Calculations on L12 Au3Pd [#221] (uniaxial strain ∥ [001]: +1.5%) with PBE+SOC (remark: doubtful) yield a density of states within about 0.2 eV of the Fermi energy of 0.339 states/eV per atom.
Calculations on the W-Mo-Ru-Co compound WMoRu2Co4 [#38] ((001) plane strained biaxially by +1%) with WC yield a density of states within about 0.2 eV of the Fermi energy of 0.810 states/eV per atom.
With r²SCAN+rVV10, we obtain for diamond cubic elemental tin a density of states within about 0.2 eV of the Fermi energy of 0.028 states/eV per atom, a G_H of 24.96 GPa, a VRH Young's modulus of 63.33 GPa, a C11 of 69.05 GPa, a C12 of 33.86 GPa and a C44 of 31.55 GPa. In experiments on it, the C11 is 69 GPa (cubic, single crystal), the C12 is 29 GPa (diamond) and the C44 is 36 GPa (gray tin (α), single crystal). In experiments on Sn (body-centred tetragonal, I41/amd), the shear modulus is 19 GPa. In experiments on Sn (β (tetragonal), I41/amd), the Young's modulus is 44 GPa.
With r²SCAN+D3(BJ)-ATM, we obtain for TiNb4CN4 [#160] (at p = 5 GPa) a density of states within about 0.2 eV of the Fermi energy of 0.413 states/eV per atom.
Calculations on TiMo3C4 [C2/m] (+0.5% biaxial strain in the (001) plane) with DFT-PBE yield a density of states within about 0.2 eV of the Fermi energy of 0.433 states/eV per atom.
Calculations on the yttrium gallium nitride YGa3N4 [#47] with MS2 (remark: doubtful) yield a density of states within about 0.2 eV of the Fermi energy of 0.042 states/eV per atom.
Calculations on a freestanding sheet of hafnium niobium sulfide HfNbS4 (uniaxially strained by +2.4% along a shortest lattice vector) with DFT-PBE yield a density of states within about 0.2 eV of the Fermi energy of 0.402 states/eV per atom.
With DFT-r2SCAN, we obtain for the ruthenium niobium nitride RuNbN2 [#166] (fixed CrNbN2 cell) a density of states within about 0.2 eV of the Fermi energy of 0.349 states/eV per atom and an average band velocity magnitude at E_F of 5.977 10⁵ m/s.
With DFT (LDA), we obtain for Ru3Co [Imm2] (+3% uniaxial strain along [010]) a density of states within about 0.2 eV of the Fermi energy of 1.149 states/eV per atom, an average band velocity magnitude at E_F of 3.739 10⁵ m/s and a largest local spin magnetic moment μ_spin of 0.000 Bohr magnetons.
With DFT-PBE, we obtain for the Ta-W-Pt compound Ta3W2Pt5 [#123] a density of states within about 0.2 eV of the Fermi energy of 0.691 states/eV per atom.
With WC, we obtain for titanium monosilicide (TiSi) [#65] ((100) plane strained biaxially by -1.2%) a density of states within about 0.2 eV of the Fermi energy of 0.559 states/eV per atom.
With optB88-vdW, we obtain for the tungsten vanadium oxide WVO4 [#119] (fixed TiVO4 cell) a density of states within about 0.2 eV of the Fermi energy of 0.543 states/eV per atom, a spin polarization around the Fermi energy of 67.63 % and a largest local spin magnetic moment μ_spin of 1.908 Bohr magnetons.